{"compound": "wurtzite GaN", "space_group": "P63mc", "system": "Na on Ga's site, charge +1, spin 3/2, about C3v symmetry, nucleus: Ga with 4 N at 1.91 to 1.96 Å, 3.35 Å from the atom with the most spin, mean of 3 alike", "method": "PBEsol on HSE06 geometries", "remark": "the isotropic part lacks core polarization", "isotropic ⁶⁹Ga hyperfine coupling a [MHz]": -16.2, "axial ⁶⁹Ga hyperfine coupling b (A∥ = a + 2b) [MHz]": 0.63}
{"compound": "β-gallium oxide", "system": "complex of a Ti-on-Ga substitution and the Ga vacancy, charge 0, spin 1, on the Ga site with 4 O at a mean 1.84 Å and the Ga site with 4 O at a mean 1.84 Å, about C2h symmetry, nucleus: Ga with 4 O at 1.83 to 1.86 Å, 4.28 Å from the atom with the most spin, mean of 2 alike", "method": "DD-PBE0 on HSE06 geometries", "remark": "the isotropic part lacks core polarization", "isotropic ⁶⁹Ga hyperfine coupling a [MHz]": -1.92, "axial ⁶⁹Ga hyperfine coupling b (A∥ = a + 2b) [MHz]": 0.15}
{"compound": "GaP (gallium phosphide)", "system": "gallium–phosphorus divacancy, charge -3, spin 1/2, about Cs symmetry, nucleus: Ga with 3 P at 2.42 to 2.53 Å and 1 Ga at 2.82 Å, 3.46 Å from the atom with the most spin, mean of 2 alike", "method": "r2SCAN on HSE06 geometries", "remark": "the isotropic part lacks core polarization; in a test radical the isotropic part was over 25% off the all-electron value", "isotropic ⁶⁹Ga hyperfine coupling a [MHz]": 265, "axial ⁶⁹Ga hyperfine coupling b (A∥ = a + 2b) [MHz]": 11.6}
{"compound": "InGaZnO4 (IGZO)", "space_group": "P2/m, #10", "system": "complex of a Sn-on-In substitution and the Ga vacancy, Ga and Zn ordered in rows, charge -1, spin 1/2, on the In site with 6 O at a mean 2.19 Å, about C1 symmetry, nucleus: Ga with 5 O at 1.81 to 2.14 Å, 2.14 Å from the atom with the most spin", "method": "r2SCAN on HSE06 geometries", "remark": "the isotropic part lacks core polarization; in a test radical the isotropic part was over 25% off the all-electron value", "isotropic ⁶⁹Ga hyperfine coupling a [MHz]": -48.7, "axial ⁶⁹Ga hyperfine coupling b (A∥ = a + 2b) [MHz]": -1.01}